Calculated properties

With optB88-vdW, we obtain for the zirconium titanium nitride ZrTi5N6 (C2/m) a theoretical band gap of 0.0 eV.
Calculations on the cadmium tin magnesium oxide Cd2SnMgO4 (Pmm2) ((001) biaxial strain, ε = +1.6%) with GLLB-SC yield a theoretical band gap of 2.0 eV.
With LDA, we obtain for the tin cadmium oxide SnCdO2 (P4mm) a theoretical band gap of 0.4 eV.
Calculations on a 2D form of GeSb2Se2Te2 with PBE yield a theoretical band gap of 0.7 eV.
Calculations on SiGe (R-3m) with LAK yield a theoretical band gap of 1.0 eV. Experimentally, Si0.5Ge0.5 (alloy, amorphous) has an optical gap of 1.45 eV (film, hydrogenated a-Si,Ge:H, about 50 at.% Ge, glow discharge, Tauc plot).
Calculations on InBeN (P21/c) with HSEsol yield a theoretical band gap of 0.0 eV.
With HSEsol, we obtain for the barium zinc molybdenum oxide Ba2ZnMoO6 (Fm-3m) a theoretical band gap of 3.5 eV.
Calculations on w-boron nitride (P63mc) ((10-10) biaxial strain, ε = +1%) with LDA yield a theoretical band gap of 5.0 eV. In the lab, unstrained BN (hexagonal, P63/mmc) shows a band gap of 5.96 eV (quasi-direct).
Calculations on Ge9Si5 (R3m) with RPBE yield a theoretical band gap of 0.5 eV.
Calculations on NaO (sodium peroxide) (Immm) ((010)-plane biaxial strain: -3.6%, cell clamped out of plane) with GW (G₀W₀@PBE) yield a theoretical band gap of 5.2 eV.
Calculations on the lead hafnium titanium oxide Pb2HfTiO6 (Fm-3m) ((001) biaxial strain, ε = +0.75%) with PBEsol0 (remark: doubtful: the step to a band edge, which was taken from another method's bands, may not hold here) yield a theoretical band gap of 4.6 eV.
With PBEsol0, we obtain for Pb3HfTi2O9 (Cmmm) (at 12 GPa) a theoretical band gap of 3.9 eV.